DFT results

r2SCAN meta-GGA run on Zn5NiHf (001) surface (P4/mmm, no. 123), terminated by 2 Zn over Ni finished: work function = 3.68 eV